DFT results

Calculations on Fr₂CuCl₅ [No. 123] with N12-SX yield a computed band gap of 0.00 eV. With BLYP, we obtain for Sn4PbSe5 [I4/m] (+2.4% uniaxial strain along [100]) a computed band gap of 0.00 eV. With DFT-r2SCAN, we obtain for C₆H₁₈Cr₂N₁₂ [No. 148] (+1.6% uniaxial strain along [1-100]) a computed band gap of 2.91 eV. Calculations on ScIn2S4 [Imma] (+1.5% shear strain between [100] and [001]) with DFT-PBEsol yield a computed band gap of 0.00 eV. With AM05, we obtain for HfZrO₄ (hafnium zirconate) [No. 115] a computed band gap of 4.22 eV. With TPSSh, we obtain for LiHg₂AlSe₄ [No. 82] a computed band gap of 1.69 eV. Calculations on CsLaCdS₃ [No. 63] with DFT-HSE06 yield a computed band gap of 3.66 eV. Calculations on Ba₅CuZn₄ [No. 123] with DFT-r2SCAN yield a computed band gap of 0.00 eV.